{"compound": "α-cristobalite SiO₂(101) with 4.9 single Si-OH groups per nm²", "system": "reaction B-O-H* + Hf(NMe2)4 → B-O-Hf(NMe2)3* + HNMe2 (next cycle's ligand exchange; following O-H* + BCl3 → O-BCl2* + HCl and then O-BCl2* + H2O → O-BCl(OH)* + HCl and then O-BCl(OH)* + H2O → O-B(OH)2* + HCl; the grafted B is bonded to one O of the surface), cell cross-section 1.63 nm² parallel to the surface", "method": "HSE06-D3(BJ)//r2SCAN+rVV10", "remark": "not checked against measurements", "E_ads before reaction (negative = bound) [eV]": -1.85, "ΔE_rxn from the separated reactants to the separated products [eV]": -1.11, "energy of reaction from isolated reactants to isolated products, at the best site identified [eV]": -1.43, "reaction energy excluding product desorption (separated reactants to adsorbed products) [eV]": -2.72, "desorption energy of the gas-phase product [eV]": 1.61}
{"compound": "H-covered Si(001)-2×1", "system": "reaction SnCl2(g) + H* → SnHCl2* (insertion in a surface bond) at a surface Ge atom next to Ge, 2.36 nm² cell", "method": "HSE06-D3(BJ)//r2SCAN+rVV10 with a ωB97M-V cluster correction", "remark": "not checked against measurements", "adsorption energy E_ads of the reactant (negative = exothermic) [eV]": -0.70, "final-state energy referenced to the separated reactants [eV]": -0.71}